[r2SCAN+rVV10] 4H-SiC(000-1) surface with every top-layer C capped by one H, after 12.2 H per nm² are exchanged for I, surface area of 0.98 nm² per cell (remark: a rebuilt layer, which a real surface needn't reach; on the hexagonally stacked one of this polytype's two terraces; this method missed its lab check on level shifts): shift of the vacuum level from the unmodified surface (against the potential deep in the slab) = 1.95 eV
[r2SCAN+rVV10] In₀.₅Ga₀.₅As(110) + 11.0 Cl/nm² (adsorbed on the bare surface), surface area of 1.46 nm² per cell (remark: a rebuilt layer, which a real surface needn't reach; the alloy is an ordered stand-in; this method missed its lab check on level shifts): shift of the vacuum level from the unmodified surface (against the potential deep in the slab) = 1.84 eV
[rev-vdW-DF2//r2SCAN+rVV10] restructured bare (001) surface of monoclinic ZrO₂ following uptake of 2.8 HCl per nm², surface area of 1.07 nm² per cell (remark: a rebuilt layer, which a real surface needn't reach): shift of the vacuum level from the unmodified surface (against the potential deep in the slab) = 0.00 eV
[RPBE//r2SCAN+rVV10] InP(110) + 2.7 Br/nm² (adsorbed on the bare surface), surface area of 1.47 nm² per cell (remark: a rebuilt layer, which a real surface needn't reach; r2SCAN+rVV10 missed its lab check on level shifts): shift of the vacuum level from the unmodified surface (against the potential deep in the slab) = 0.88 eV
[r2SCAN+rVV10] a rearranged form of amorphous SiO2 with free OH, after adsorbing 5.5 HCl per nm², 1.45 nm² cell (remark: a rebuilt layer, which a real surface needn't reach; one patch of a glass that a learned potential made): shift of the vacuum level from the unmodified surface (against the potential deep in the slab) = 0.77 eV
[RPBE//r2SCAN+rVV10] β-Si₃N₄(10-10) carrying NH₂ at 4.5 per nm² and NH at 4.5 per nm², with 1.5 NH₂ per nm² converted to Cl, surface area of 1.32 nm² per cell: shift of the vacuum level from the unmodified surface (against the potential deep in the slab) = 0.59 eV
[RPBE//r2SCAN+rVV10] originally adsorbate-free amorphous InGaZnO₄ following an uptake of 6.0 HBr per nm², surface area of 1.16 nm² per cell (remark: a rebuilt layer, which a real surface needn't reach; one patch of a glass that a learned potential made): shift of the vacuum level from the unmodified surface (against the potential deep in the slab) = 0.27 eV
[r2SCAN+rVV10] Br-substituted TiO₂-terminated tetragonal SrTiO₃(001), initially bare, with 5.0 O per nm² each swapped for 2 Br, surface area of 1.21 nm² per cell (remark: a rebuilt layer, which a real surface needn't reach): shift of the vacuum level from the unmodified surface (against the potential deep in the slab) = 1.05 eV
[HSE06//r2SCAN+rVV10] GaAs(110) + 3.0 Cl/nm² (adsorbed on the bare surface), surface area of 1.35 nm² per cell (remark: a rebuilt layer, which a real surface needn't reach; r2SCAN+rVV10 missed its lab check on level shifts): shift of the vacuum level from the unmodified surface (against the potential deep in the slab) = 0.90 eV
[rev-vdW-DF2//r2SCAN+rVV10] GaN(10-10) with one NH₂ on each top Ga and one H on each top N, after adsorption of 8.1 HF per nm², surface area of 0.99 nm² per cell: shift of the vacuum level from the unmodified surface (against the potential deep in the slab) = -0.83 eV
[r2SCAN+rVV10] diamond(100)-(2×1), with one H on each dimer atom, after replacing 15.8 H per nm² by F, 1.01 nm² cell (remark: this method missed its lab check on level shifts): shift of the vacuum level from the unmodified surface (against the potential deep in the slab) = 4.16 eV
[r2SCAN+rVV10] (0001) face of hexagonal La₂O₃, initially bare, after each of 3.3 O per nm² is replaced by 2 Cl, surface area of 1.20 nm² per cell (remark: a rebuilt layer, which a real surface needn't reach): shift of the vacuum level from the unmodified surface (against the potential deep in the slab) = 1.66 eV